Calculated properties

formula  symmetry  lab value  method  remark  result
ordered Hf0.25Zr0.75O2  #71  -  PET-OMat-S (machine-learned potential)  -  GH 87.67 GPa; isotropic Young's modulus in the Voigt–Reuss–Hill (VRH) scheme 229.4 GPa; νH 0.308; polycrystalline P-wave velocity 7.152 km s⁻¹; polycrystalline transverse sound velocity 3.766 km s⁻¹; Debye temperature from elastic wave velocities 533.4 K
ordered Cd0.5Zn0.5S  #160  -  DFT-PBEsol  -  GH 23.98 GPa; isotropic Young's modulus in the Voigt–Reuss–Hill (VRH) scheme 64.34 GPa; elastic constant C11 102.2 GPa; elastic constant C12 48.38 GPa; elastic constant C13 46.84 GPa
Mg2Pb2Li2O5  #164  -  MACE-MPA-0 (machine-learned potential)  -  GH 44.31 GPa; isotropic Young's modulus in the Voigt–Reuss–Hill (VRH) scheme 116.0 GPa; elastic constant C11 147.7 GPa; elastic constant C12 78.91 GPa; elastic constant C13 64.84 GPa; elastic constant C33 201.1 GPa
ordered InP0.5As0.25Sb0.25  #5  -  PET-OMat-S (machine-learned potential)  -  GH 24.72 GPa; isotropic Young's modulus in the Voigt–Reuss–Hill (VRH) scheme 63.34 GPa; highest Γ-point phonon frequency of the simulation cell 293.1 cm^-1; energy relative to the ordered Pmm2 structure 0.060 meV per atom; νH 0.281; Vickers hardness predicted by an empirical model 3.733 GPa
InCuLa2  #123  -  MACE-MPA-0 (machine-learned potential)  -  GH 18.64 GPa; isotropic Young's modulus in the Voigt–Reuss–Hill (VRH) scheme 49.14 GPa; elastic constant C11 65.36 GPa; elastic constant C12 30.16 GPa; elastic constant C13 40.26 GPa; elastic constant C33 53.36 GPa
GaIn4BAs6  #8  -  PET-OMAD-S (machine-learned potential)  -  GH 29.15 GPa; isotropic Young's modulus in the Voigt–Reuss–Hill (VRH) scheme 75.50 GPa; νH 0.295; Vickers hardness predicted by an empirical model 4.402 GPa; polycrystalline P-wave velocity 4.235 km s⁻¹; polycrystalline transverse sound velocity 2.284 km s⁻¹
CuNi2Co  #156  -  MACE-MPA-0 (machine-learned potential)  -  GH 75.30 GPa; isotropic Young's modulus in the Voigt–Reuss–Hill (VRH) scheme 198.0 GPa; elastic constant C11 307.1 GPa; elastic constant C12 151.5 GPa; elastic constant C13 91.62 GPa; elastic constant C33 319.6 GPa
AlScCu2O4  #164  -  DFT-PBE  -  GH 54.48 GPa; isotropic Young's modulus in the Voigt–Reuss–Hill (VRH) scheme 145.4 GPa; elastic constant C11 214.5 GPa; elastic constant C12 74.91 GPa; elastic constant C13 94.66 GPa
WZ indium phosphide  -  InP (F-43m): shear modulus = 34 GPa; InP (zincblende, F-43m): Young's modulus = 92 GPa (single crystal, 300 K, any direction within (111) plane, derived from measured elastic constants, ultrasound velocity)  DFT (LDA)  -  GH 33.44 GPa; isotropic Young's modulus in the Voigt–Reuss–Hill (VRH) scheme 86.65 GPa; elastic constant C11 118.9 GPa; elastic constant C12 51.86 GPa; elastic constant C13 39.12 GPa
Bi5SbSe3Te3  P3m1  -  rVV10  -  GH 20.71 GPa; isotropic Young's modulus in the Voigt–Reuss–Hill (VRH) scheme 52.37 GPa; elastic constant C11 75.41 GPa; elastic constant C12 22.12 GPa; elastic constant C13 26.14 GPa; elastic constant C33 43.75 GPa
Ni3WGeSi3  #6  -  MACE-MPA-0 (machine-learned potential)  doubtful: it relaxed to a cell whose proportions differ from the given one's by over 8%  GH 72.51 GPa; isotropic Young's modulus in the Voigt–Reuss–Hill (VRH) scheme 189.9 GPa; νH 0.309; polycrystalline P-wave velocity 5.705 km s⁻¹; polycrystalline transverse sound velocity 2.997 km s⁻¹; Debye temperature from elastic wave velocities 421.3 K
C5Si9  #160  -  MACE-MPA-0 (machine-learned potential)  -  GH 68.46 GPa; isotropic Young's modulus in the Voigt–Reuss–Hill (VRH) scheme 177.5 GPa; elastic constant C11 241.6 GPa; elastic constant C12 70.72 GPa; elastic constant C13 108.7 GPa; elastic constant C33 253.3 GPa